Relaxed structures from a DFT study of these cases:
- Rh in place of one Ni atom in the top plane of the ferromagnetic Ni(100) surface
- Rh in place of one Ni atom 1.7 Å below the ferromagnetic Ni(100) surface
- Rh in place of one Ni atom 3.4 Å below the ferromagnetic Ni(100) surface
- Rh in place of one Ni atom 5.2 Å below the ferromagnetic Ni(100) surface

They can include metastable forms, forms that only their symmetry keeps from distorting, and reference structures, such as a clean host or a free molecule. Many lattices were held, and may come from another functional. Learned potentials proposed many of the starting structures, and made any amorphous part.

A slab (62 Ni and 1 Rh atoms, net moment 39.4 μB), relaxed in rev-vdW-DF2 with the first 18 atoms held:
63
Lattice="7.4071 0 0 0 7.4071 0 0 0 24" pbc="T T F"
Ni 0 0 5.5
Ni 2.469 0 5.5
Ni 4.938 0 5.5
Ni 0 2.469 5.5
Ni 2.469 2.469 5.5
Ni 4.938 2.469 5.5
Ni 0 4.938 5.5
Ni 2.469 4.938 5.5
Ni 4.938 4.938 5.5
Ni 1.234 1.234 7.246
Ni 3.704 1.234 7.246
Ni 6.173 1.234 7.246
Ni 1.234 3.704 7.246
Ni 3.704 3.704 7.246
Ni 6.173 3.704 7.246
Ni 1.234 6.173 7.246
Ni 3.704 6.173 7.246
Ni 6.173 6.173 7.246
Ni 0 0 8.999
Ni 2.469 0 8.999
Ni 4.938 0 8.999
Ni 0 2.469 8.999
Ni 2.469 2.469 8.999
Ni 4.938 2.469 8.999
Ni 0 4.938 8.999
Ni 2.469 4.938 8.999
Ni 4.938 4.938 8.999
Ni 1.235 1.234 10.749
Ni 3.704 1.234 10.748
Ni 6.172 1.235 10.749
Ni 1.235 3.703 10.744
Ni 3.704 3.704 10.749
Ni 6.172 3.703 10.749
Ni 1.235 6.173 10.749
Ni 3.704 6.173 10.748
Ni 6.172 6.172 10.749
Ni 2.47 0 12.499
Ni 4.938 0 12.495
Ni 7.406 0 12.499
Ni 0.001 2.47 12.495
Ni 2.468 2.47 12.495
Ni 4.938 2.468 12.498
Ni 0.001 4.937 12.495
Ni 2.468 4.937 12.495
Ni 4.938 4.939 12.498
Ni 1.235 1.239 14.253
Ni 3.702 1.237 14.26
Ni 6.174 1.237 14.26
Ni 1.235 3.704 14.261
Ni 3.699 3.703 14.252
Ni 6.177 3.704 14.252
Ni 1.235 6.168 14.253
Ni 3.702 6.17 14.26
Ni 6.174 6.17 14.26
Ni 0.029 0 15.959
Ni 2.44 0 15.959
Ni 0 2.469 15.957
Ni 2.469 2.469 15.957
Ni 4.938 2.498 15.959
Ni 0 4.938 15.957
Ni 2.469 4.938 15.957
Ni 4.938 4.909 15.959
Rh 4.938 0 16.085

A slab (62 Ni and 1 Rh atoms, net moment 39.5 μB), relaxed in rev-vdW-DF2 with the first 18 atoms held:
63
Lattice="7.4071 0 0 0 7.4071 0 0 0 24" pbc="T T F"
Ni 0 0 5.5
Ni 2.469 0 5.5
Ni 4.938 0 5.5
Ni 0 2.469 5.5
Ni 2.469 2.469 5.5
Ni 4.938 2.469 5.5
Ni 0 4.938 5.5
Ni 2.469 4.938 5.5
Ni 4.938 4.938 5.5
Ni 1.234 1.234 7.246
Ni 3.704 1.234 7.246
Ni 6.173 1.234 7.246
Ni 1.234 3.704 7.246
Ni 3.704 3.704 7.246
Ni 6.173 3.704 7.246
Ni 1.234 6.173 7.246
Ni 3.704 6.173 7.246
Ni 6.173 6.173 7.246
Ni 0 0 9
Ni 2.469 0 8.999
Ni 4.938 0 8.999
Ni 0 2.469 8.999
Ni 2.469 2.469 8.991
Ni 4.938 2.469 8.999
Ni 0 4.938 8.999
Ni 2.469 4.938 8.999
Ni 4.938 4.938 9
Ni 1.238 1.238 10.745
Ni 3.7 1.238 10.745
Ni 6.172 1.235 10.749
Ni 1.238 3.699 10.745
Ni 3.699 3.699 10.745
Ni 6.172 3.703 10.748
Ni 1.235 6.172 10.749
Ni 3.703 6.172 10.748
Ni 6.172 6.172 10.748
Ni 0.01 0.009 12.49
Ni 2.468 0.001 12.502
Ni 4.927 0.009 12.49
Ni 0.001 2.468 12.502
Ni 2.469 2.468 12.502
Ni 4.936 2.468 12.502
Ni 0.01 4.927 12.49
Ni 2.468 4.936 12.502
Ni 4.927 4.927 12.49
Ni 1.238 1.237 14.267
Ni 3.699 1.237 14.268
Ni 6.171 1.253 14.273
Ni 1.237 3.699 14.268
Ni 3.699 3.699 14.268
Ni 6.171 3.683 14.273
Ni 1.253 6.171 14.273
Ni 3.683 6.171 14.273
Rh 6.171 6.171 14.318
Ni 0.037 0.037 16.01
Ni 2.467 0.005 15.969
Ni 4.898 0.037 16.011
Ni 0.005 2.467 15.969
Ni 2.468 2.468 15.973
Ni 4.932 2.467 15.969
Ni 0.037 4.898 16.011
Ni 2.467 4.932 15.969
Ni 4.898 4.898 16.011

A slab (62 Ni and 1 Rh atoms, net moment 39.4 μB), relaxed in rev-vdW-DF2 with the first 18 atoms held:
63
Lattice="7.4071 0 0 0 7.4071 0 0 0 24" pbc="T T F"
Ni 0 0 5.5
Ni 2.469 0 5.5
Ni 4.938 0 5.5
Ni 0 2.469 5.5
Ni 2.469 2.469 5.5
Ni 4.938 2.469 5.5
Ni 0 4.938 5.5
Ni 2.469 4.938 5.5
Ni 4.938 4.938 5.5
Ni 1.234 1.234 7.246
Ni 3.704 1.234 7.246
Ni 6.173 1.234 7.246
Ni 1.234 3.704 7.246
Ni 3.704 3.704 7.246
Ni 6.173 3.704 7.246
Ni 1.234 6.173 7.246
Ni 3.704 6.173 7.246
Ni 6.173 6.173 7.246
Ni 0 0 9.001
Ni 2.471 0 8.999
Ni 4.936 0 8.999
Ni 0 2.471 8.999
Ni 2.473 2.473 8.996
Ni 4.934 2.473 8.996
Ni 0 4.936 8.999
Ni 2.473 4.934 8.996
Ni 4.934 4.934 8.996
Ni 1.25 1.25 10.741
Ni 6.157 1.25 10.741
Ni 1.25 6.157 10.741
Ni 6.157 6.157 10.741
Ni 3.704 1.238 10.756
Ni 1.238 3.703 10.756
Ni 3.704 3.703 10.76
Ni 6.169 3.703 10.756
Ni 3.704 6.169 10.756
Rh 0 0 12.515
Ni 2.492 0 12.521
Ni 4.915 0 12.521
Ni 0 2.492 12.521
Ni 2.473 2.473 12.521
Ni 4.934 2.473 12.521
Ni 0 4.915 12.521
Ni 2.473 4.934 12.521
Ni 4.934 4.934 12.521
Ni 1.249 1.249 14.309
Ni 3.704 1.238 14.294
Ni 6.158 1.249 14.31
Ni 1.238 3.704 14.294
Ni 3.704 3.703 14.291
Ni 6.169 3.703 14.294
Ni 1.249 6.158 14.31
Ni 3.704 6.169 14.294
Ni 6.158 6.158 14.309
Ni 0 0 15.987
Ni 2.472 0 15.991
Ni 4.935 0 15.991
Ni 0 2.472 15.991
Ni 2.475 2.474 15.997
Ni 4.933 2.474 15.997
Ni 0 4.935 15.991
Ni 2.475 4.933 15.997
Ni 4.933 4.932 15.997

A slab (62 Ni and 1 Rh atoms, net moment 39.5 μB), relaxed in rev-vdW-DF2 with the first 18 atoms held:
63
Lattice="7.4071 0 0 0 7.4071 0 0 0 24" pbc="T T F"
Ni 0 0 5.5
Ni 2.469 0 5.5
Ni 4.938 0 5.5
Ni 0 2.469 5.5
Ni 2.469 2.469 5.5
Ni 4.938 2.469 5.5
Ni 0 4.938 5.5
Ni 2.469 4.938 5.5
Ni 4.938 4.938 5.5
Ni 1.234 1.234 7.246
Ni 3.704 1.234 7.246
Ni 6.173 1.234 7.246
Ni 1.234 3.704 7.246
Ni 3.704 3.704 7.246
Ni 6.173 3.704 7.246
Ni 1.234 6.173 7.246
Ni 3.704 6.173 7.246
Ni 6.173 6.173 7.246
Ni 2.483 0.014 8.993
Ni 4.938 0.002 9.007
Ni 7.393 0.014 8.993
Ni 2.471 2.469 9.008
Ni 4.938 2.469 9.009
Ni 7.405 2.469 9.007
Ni 2.483 4.924 8.993
Ni 4.938 4.936 9.008
Ni 7.393 4.924 8.993
Ni 3.707 1.238 10.771
Ni 6.168 1.239 10.771
Ni 1.234 1.258 10.772
Ni 1.235 3.68 10.773
Ni 3.707 3.7 10.772
Ni 6.169 3.7 10.771
Rh 1.235 6.172 10.776
Ni 3.727 6.173 10.773
Ni 6.149 6.173 10.772
Ni 4.938 0.004 12.537
Ni 2.472 2.469 12.537
Ni 4.938 2.469 12.532
Ni 7.403 2.469 12.537
Ni 4.938 4.935 12.537
Ni 2.485 0.017 12.554
Ni 7.39 0.017 12.553
Ni 2.485 4.922 12.554
Ni 7.39 4.922 12.554
Ni 1.234 1.238 14.301
Ni 3.709 1.241 14.308
Ni 6.166 1.241 14.308
Ni 1.234 3.701 14.302
Ni 3.709 3.698 14.308
Ni 6.166 3.698 14.308
Ni 1.234 6.173 14.299
Ni 3.706 6.173 14.301
Ni 6.169 6.173 14.301
Ni 0 0 15.989
Ni 2.468 0 15.989
Ni 4.938 0 15.994
Ni 0 2.469 15.994
Ni 2.468 2.469 15.994
Ni 4.938 2.469 16.012
Ni 0 4.939 15.989
Ni 2.468 4.939 15.989
Ni 4.938 4.939 15.994
